Computed values

Within r²SCAN, an O atom (bonded to 3 In and 1 Ga; to 2 In and 1 Ga without the defect; 2.49 Å from the defect) at interstitial H (charge -1; as H on metal; nearest metals Zn at 1.8 Å, In at 2.0 Å, In at 2.1 Å, Zn at 3.2 Å and In at 3.3 Å) in amorphous mixed oxide of indium, gallium and zinc in the atomic proportions 10:1:1 (remark: such values missed their lab check; a learned potential made the glass; usually not the lowest form at this charge) is found to have a quadrupole coupling C_Q of ¹⁷O of 2.13 MHz and a field-gradient asymmetry η of 0.20.

Within HSE06 on r2SCAN geometries, an O atom (bonded to 1 In and 2 Ga; 2.94 Å from the defect) at an O vacancy (charge 0; the missing O was bonded to 1 In and 2 Ga; nearest metals Ga at 1.3 Å, Ga at 1.6 Å, In at 2.2 Å, In at 3.4 Å and Ga at 3.4 Å) in amorphous mixed oxide of indium, gallium and zinc in the atomic proportions 1:4:1 (remark: such values missed their lab check; a learned potential made the glass) is found to have a quadrupole coupling C_Q of ¹⁷O of 4.57 MHz.

An O atom (bonded to 3 In; to 4 In without the defect; 2.93 Å from the defect) at an O vacancy (charge 0; the missing O was bonded to 3 In; nearest metals In at 1.9 Å, In at 2.0 Å, In at 3.0 Å, Zn at 3.3 Å and In at 3.6 Å) in InGaZnO4 (amorphous, low density, 4.75 g/cm³) was studied in r²SCAN (remark: such values missed their lab check; a learned potential made the glass; the sign means little, as η is near 1), where its quadrupole coupling C_Q of ¹⁷O equals 2.53 MHz and its field-gradient asymmetry η equals 0.98.

Within HSE06 on r2SCAN geometries, an O atom (bonded to 3 In; 3.81 Å from the defect) at an O vacancy holding one H (charge +1; as H on metal; the missing O was bonded to 4 In; nearest metals In at 2.0 Å, In at 2.5 Å, In at 2.6 Å, In at 3.0 Å and In at 3.7 Å) in amorphous In2O3 (remark: such values missed their lab check; a learned potential made the glass) is found to have a quadrupole coupling C_Q of ¹⁷O of 5.37 MHz.

An O atom (bonded to 3 In and 1 Ga at 2.02 to 2.13 Å) in amorphous In-Ga-O with In:Ga = 3:1 (no defects, quench #1) was studied in LAK on r2SCAN geometries (remark: such values missed their lab check; a learned potential made the glass), where its quadrupole coupling C_Q of ¹⁷O equals 0.53 MHz.

Within HSE06 on r2SCAN geometries, an O atom (bonded to 2 In and 1 Ga; to 3 In and 1 Ga without the defect; 2.35 Å from the defect) at an O vacancy (charge +2; the missing O was bonded to 3 In and 1 Ga; nearest metals Ga at 2.0 Å, In at 2.3 Å, In at 2.5 Å, In at 2.7 Å and In at 3.3 Å) in amorphous In-Ga-O with In:Ga = 1:1 (remark: such values missed their lab check; a learned potential made the glass) is found to have a quadrupole coupling C_Q of ¹⁷O of 5.35 MHz.

An O atom (bonded to 1 In and 3 Zn; 3.66 Å from the defect) at interstitial H (charge +1; as a hydroxyl; nearest metals Zn at 2.4 Å, In at 2.5 Å, Zn at 2.6 Å, In at 2.6 Å and In at 2.7 Å) in amorphous In-Zn-O with In:Zn = 1:1 was studied in HSE06 on r2SCAN geometries (remark: such values missed their lab check; a learned potential made the glass; the sign means little, as η is near 1), where its quadrupole coupling C_Q of ¹⁷O equals -2.04 MHz.

Within HSE06 on r2SCAN geometries, an O atom (bonded to 2 In and 1 Ga; 3.42 Å from the defect) at interstitial H (charge -1; as H on metal; nearest metals Zn at 1.5 Å, Ga at 2.1 Å, In at 2.6 Å, In at 3.2 Å and Ga at 3.5 Å) in amorphous mixed oxide of indium, gallium and zinc in the atomic proportions 2:1:1 (remark: such values missed their lab check; a learned potential made the glass; usually not the lowest form at this charge) is found to have a quadrupole coupling C_Q of ¹⁷O of 5.03 MHz.

An O atom (bonded to 1 In and 2 Ga; 2.63 Å from the defect) at interstitial H (charge -1; as H on metal; nearest metals Zn at 1.7 Å, Ga at 1.7 Å, Zn at 2.8 Å, Zn at 2.9 Å and Ga at 3.1 Å) in amorphous mixed oxide of indium, gallium and zinc in the atomic proportions 5:1:3 was studied in LAK on r2SCAN geometries (remark: such values missed their lab check; a learned potential made the glass; usually not the lowest form at this charge; includes a lasting rearrangement of the glass), where its quadrupole coupling C_Q of ¹⁷O equals 4.37 MHz.

An O atom (bonded to 3 In and 1 Ga; to 3 In without the defect; 3.72 Å from the defect) at an O vacancy (charge +2; the missing O was bonded to 1 In and 2 Ga; nearest metals Ga at 2.0 Å, In at 2.1 Å, Ga at 2.3 Å, Zn at 2.7 Å and In at 3.4 Å) in amorphous mixed oxide of indium, gallium and zinc in the atomic proportions 3:1:1 was studied in r²SCAN (remark: such values missed their lab check; a learned potential made the glass), where its quadrupole coupling C_Q of ¹⁷O equals 1.76 MHz and its field-gradient asymmetry η equals 0.46.

An O atom (bonded to 2 In and 2 Zn; 2.44 Å from the defect) at interstitial H (charge -1; as H on metal; nearest metals Zn at 1.5 Å, In at 2.2 Å, Zn at 2.5 Å, In at 2.6 Å and Zn at 2.8 Å) in amorphous In-Zn-O with In:Zn = 1:2 was studied in LAK on r2SCAN geometries (remark: such values missed their lab check; a learned potential made the glass; usually not the lowest form at this charge; includes a lasting rearrangement of the glass), where its quadrupole coupling C_Q of ¹⁷O equals -2.44 MHz.

Within HSE06 on r2SCAN geometries, an O atom (bonded to 3 In and 1 Zn; 3.10 Å from the defect) at an O vacancy holding one H (charge +1; as H on metal; the missing O was bonded to 3 In; nearest metals In at 2.1 Å, In at 2.1 Å, In at 2.6 Å, In at 3.3 Å and Zn at 3.5 Å) in amorphous mixed oxide of indium, gallium and zinc in the atomic proportions 2:1:2 (remark: such values missed their lab check; a learned potential made the glass) is found to have a quadrupole coupling C_Q of ¹⁷O of 2.20 MHz.